Computed values

AgCu₂AuSn₂ (C2/c), Mg-on-Ag substitution, substitution level 1/6 / GGA-PBEsol / lattice constant a 5.825 Å / b-axis length 12.58 Å / lattice constant c 5.858 Å / average distance from the dopant site to its 10 nearest neighbors 2.858 Å / per-atom volume change ΔV/V_0 0.752 %
LaPdGa (P-62m), In-on-Pd substitution (next to 3 Ga and 6 La), x_In = 16.7% / r²SCAN / density of electronic states g(E) within roughly 0.4 eV on either side of the Fermi level 0.597 states/eV per atom
SrRuP (P4/nmm), neutral Ru self-interstitial, supercell of 24 atoms / r²SCAN / maximum host-atom displacement 0.061 Å
ZrMnPt2, (100) film, about 8 Å thick, with Co for the outermost Mn / r²SCAN (remark: doubtful: the cell isn't fully relaxed) / density of electronic states g(E) within roughly 0.2 eV on either side of the Fermi level 0.594 states/eV per atom / DOS spin polarization near E_F 8.13 % / largest single-site spin moment (m_max) 4.024 μB
Au2As2SeS (Pc) / r²SCAN+D3(BJ) / ΔH_f -0.1 eV/atom
CaLaZnIn, (110) film, about 8 Å thick, with Eu for the outermost Ca / HSE / vacuum work function 3.3 eV
Hf₂FeIn (P4/mmm) / GGA-PBEsol / volume 18 Å³ per atom
Bi3SbS2Se2Te2 (Cm) / OFR2 (remark: doubtful: it includes the strain energy of another functional's geometry) / mixing energy relative to Sb₂SSeTe and Bi₂SSeTe in the C2/m structure -2.700 meV/atom
MnSbS₂Cl (Pnma) / r²SCAN (remark: not the ground state) / lattice constant a 9.552 Å / b-axis length 3.814 Å / lattice constant c 12.35 Å / mass per unit volume 4.079 g/cc / average nearest-neighbour interatomic distance 2.500 Å / shortest nearest-neighbor distance 2.475 Å
Mg2NiCu (Fm-3m) / optPBE-vdW / calculated E_gap 0.0 eV
CoSn₂ (I4/mcm), Ti-on-Sn substitution, substitution level 1/16 / v2-sregTM / density of electronic states g(E) within roughly 0.4 eV on either side of the Fermi level 0.557 states/eV per atom
DyFe₄Si₂ (P4₂/mnm) / GGA-PBEsol / volume 13 Å³ per atom
YNbN₂ (P6₃/mmc), vanadium-on-Nb substitution, substitution level 1/8 / r²SCAN+SOC (remark: doubtful: it includes the strain energy of another functional's geometry) / substitution energy E_sub 1.2 eV
ordered inverse spinel Mg₂TiO₄, Fe-on-Ti substitution, substitution level 1/4 / mBJ / net magnetic moment of the simulation cell (spin only) 2 μB / largest single-site spin moment (m_max) 1.738 μB
(100) TiMo₂Ga₂ surface (P4/mbm), 10.0 Å thick / DFT-LDA / density of electronic states g(E) within roughly 0.2 eV on either side of the Fermi level 0.786 states/eV per atom
MoSi2-type Ti2Pd (I4/mmm), Al substituting for Ti, 1 in 18 / HSE / substitution energy E_sub -0.5 eV